Calculated properties

At the ωB97M-V//ωB97X-D3(BJ) level, gaseous RhCp(thf) (name: (cyclopentadienyl)(tetrahydrofuran)rhodium) (remark: a ground state's spin is unsure) shows a Rh 5s share of the extra electron's orbital in the fragmented anion of 84 %, a share of the extra electron's orbital in the fragmented anion that lies outside the free atoms' occupied shells of 11 % and a root-mean-square radius of the extra electron's orbital in the fragmented anion of 2.4 Å.
According to ωB97M-V//ωB97X-D3(BJ), gaseous RhCp(OH2) (name: aqua(cyclopentadienyl)rhodium) has a Rh 5s share of the extra electron's orbital in the fragmented anion of 82 %, a share of the extra electron's orbital in the fragmented anion that lies outside the free atoms' occupied shells of 11 % and a root-mean-square radius of the extra electron's orbital in the fragmented anion of 2.4 Å.